First-principles data

Formula, System, Functional, Remark, Result
Mg substituting for Al at the 180° domain wall on (21-30) in wurtzite AlN, "kinked IDB* (one kink per 2½ cells) advancing by kink motion, -2% biaxial strain in the plane normal to the polar axis, defect charge -1, wall area per defect 81 Å²", LDA on r²SCAN+rVV10 geometries, "not checked against measurements; uncorrected for its images' field, which can attract the wall", barrier for the wall to step through the defect (easier direction) 1.094 eV; barrier for the wall to step through the defect (harder direction) 1.104 eV; highest overall climb for the wall to pass the defect (easier direction) 1.370 eV; highest overall climb for the wall to pass the defect (harder direction) 1.402 eV
magnesium replacing hafnium paired with a vacancy of oxygen at the 180-degree domain wall on (010) in polar orthorhombic (Pca21) Hf0.5Zr0.5O2, "opposite sign of tetragonal distortion in the two domains, no polar-layer offset, local Pbca structure, cations layered along [001], defect of charge 0 at fractional coordinates (0, 0, 0) and (0.25, -0.25, 0.25) of the paraelectric parent, 3-coordinated oxygen site, wall area 53 Å² per defect, oxygen crosses the cation plane as the wall moves", r²SCAN on r²SCAN+rVV10 geometries, not checked against measurements, barrier for the wall to step through the defect (easier direction) 0.953 eV; barrier for the wall to step through the defect (harder direction) 1.041 eV; highest overall climb for the wall to pass the defect (easier direction) 1.003 eV; highest overall climb for the wall to pass the defect (harder direction) 1.041 eV; barrier for the same area of wall without the defect 0.774 eV
Sc_Ga–O_N pair at the 180° (21-30) domain wall in wurtzite GaN, "array of kinks spaced 2.5 cells apart on an IDB*, wall moves as the kinks move, defect of charge +1 with its members at (0.333, 0.667, 0) and (0.333, 0.667, -0.5) of the non-polar parent cell, wall area 87 Å²/defect", LDA on r²SCAN+rVV10 geometries, "not checked against measurements; uncorrected for its images' field, which can attract the wall", barrier for the wall to step through the defect (easier direction) 0.706 eV; barrier for the wall to step through the defect (harder direction) 0.865 eV; highest overall climb for the wall to pass the defect (easier direction) 1.300 eV; highest overall climb for the wall to pass the defect (harder direction) 1.560 eV
As substituting for N at the 180° domain wall on (21-30) in wurtzite GaN, "kinked IDB*, kink spacing 2½ cells, migrating by kink motion, charge state 0, one defect per 87 Å² of wall", PBEsol on r²SCAN+rVV10 geometries, not checked against measurements, barrier for the wall to step through the defect (easier direction) 0.849 eV; barrier for the wall to step through the defect (harder direction) 0.859 eV; highest overall climb for the wall to pass the defect (easier direction) 1.218 eV; highest overall climb for the wall to pass the defect (harder direction) 1.252 eV; barrier for the same area of wall without the defect 1.095 eV
B substituting for Al at the 180° domain wall on (10-10) in wurtzite AlN, "zigzag polarity inversion boundary (IDB*), +2% biaxial strain normal to [0001], defect charge 0 e, one defect for every 93 Å² of boundary, boundary forced to advance as a plane", r²SCAN+rVV10, not checked against measurements, barrier for the wall to step through the defect (easier direction) 2.374 eV; barrier for the wall to step through the defect (harder direction) 2.393 eV; highest overall climb for the wall to pass the defect (easier direction) 2.616 eV; highest overall climb for the wall to pass the defect (harder direction) 2.616 eV; barrier for the same area of wall without the defect 2.525 eV
silicon replacing hafnium paired with a vacancy of oxygen at the 180-degree domain wall on (010) in polar orthorhombic (Pca21) Hf0.5Zr0.5O2, "opposite sign of tetragonal distortion in the two domains, no polar-layer offset, local Pbca structure, cations layered along [001], defect of charge 0 at fractional coordinates (0, 0, 0) and (0.25, -0.25, -0.25) of the paraelectric parent, 3-coordinated oxygen site, wall area 53 Å² per defect, oxygen crosses the cation plane as the wall moves", r²SCAN+rVV10, not checked against measurements; the defect partly reverses its neighbours; a lower path may be missing; an upper bound, barrier for the wall to step through the defect (easier direction) 0.339 eV; barrier for the wall to step through the defect (harder direction) 0.817 eV; highest overall climb for the wall to pass the defect (easier direction) 1.612 eV; highest overall climb for the wall to pass the defect (harder direction) 1.683 eV
a proton bound to N at the 180° domain wall on (11-20) in wurtzite AlN, "the armchair inversion boundary, charge +1, one defect per 107 Å² of wall, wall moving held flat", r²SCAN on r²SCAN+rVV10 geometries, "not checked against measurements; the defect partly reverses its neighbours; uncorrected for its images' field, which can attract the wall", barrier for the wall to step through the defect (easier direction) 2.307 eV; barrier for the wall to step through the defect (harder direction) 2.307 eV; highest overall climb for the wall to pass the defect (easier direction) 2.499 eV; highest overall climb for the wall to pass the defect (harder direction) 2.500 eV
N-bound H⁺ at the 180° (21-30) DW in wz-GaN, "kinked IDB*, kink spacing 2½ cells, migrating by kink motion, charge state +1, one defect per 87 Å² of wall", r²SCAN+rVV10, "not checked against measurements; uncorrected for its images' field, which can attract the wall", barrier for the wall to step through the defect (easier direction) 0.789 eV; barrier for the wall to step through the defect (harder direction) 0.792 eV; highest overall climb for the wall to pass the defect (easier direction) 1.759 eV; highest overall climb for the wall to pass the defect (harder direction) 1.820 eV
180° domain wall on (010) in ferroelectric orthorhombic Pca2_1 Hf0.5Zr0.5O2 with F substituted for O at the wall, "tetragonal distortion in antiphase across a Pbca-like boundary, polar layers not offset, cation planes alternating along the c axis, net charge +1, defect at nonpolar parent coordinates (0.25, 0.75, 0.25), O site of coordination number 3, 53 Å² of boundary per defect, boundary motion with O traversing the cation plane", r²SCAN on r²SCAN+rVV10 geometries, "not checked against measurements; uncorrected for its images' field, which can attract the wall", barrier for the wall to step through the defect (easier direction) 0.800 eV; barrier for the wall to step through the defect (harder direction) 0.877 eV; highest overall climb for the wall to pass the defect (easier direction) 0.888 eV; highest overall climb for the wall to pass the defect (harder direction) 0.892 eV
180° domain wall on (100) in ferroelectric orthorhombic Pca2_1 Hf0.5Zr0.5O2 with Ta substituted for Hf at the wall, "with the tetragonal pattern reversed and the polar layers in register, cations ordered in planes that alternate along c, charge +1, defect at (0, 0, 0) of the non-polar parent's cell, one defect per 51 Å² of wall, wall moving with oxygen crossing the cation plane", HSE06 on r²SCAN+rVV10 geometries, "not checked against measurements; uncorrected for its images' field, which can attract the wall", barrier for the wall to step through the defect (easier direction) 0.164 eV; barrier for the wall to step through the defect (harder direction) 0.235 eV; highest overall climb for the wall to pass the defect (easier direction) 0.196 eV; highest overall climb for the wall to pass the defect (harder direction) 0.235 eV
180° domain wall on (100) in ferroelectric orthorhombic Pca2_1 HfO2 with Y substituted for Hf at the wall, "with the tetragonal pattern reversed and the polar layers in register, charge -1, defect at (0, 0, 0) of the non-polar parent's cell, one defect per 51 Å² of wall, wall moving with oxygen crossing the cation plane", LDA on r²SCAN+rVV10 geometries, "not checked against measurements; uncorrected for its images' field, which can attract the wall", barrier for the wall to step through the defect (easier direction) 0.047 eV; barrier for the wall to step through the defect (harder direction) 0.203 eV; highest overall climb for the wall to pass the defect (easier direction) 0.283 eV; highest overall climb for the wall to pass the defect (harder direction) 0.301 eV
Sc substituting for Al at the 180° domain wall on (21-30) in wurtzite AlN, "kinked IDB*, kink spacing 2½ cells, migrating by kink motion, charge state 0, one defect per 82 Å² of wall", LDA on r²SCAN+rVV10 geometries, not checked against measurements, barrier for the wall to step through the defect (easier direction) 0.798 eV; barrier for the wall to step through the defect (harder direction) 0.808 eV; highest overall climb for the wall to pass the defect (easier direction) 1.068 eV; highest overall climb for the wall to pass the defect (harder direction) 1.130 eV; barrier for the same area of wall without the defect 0.976 eV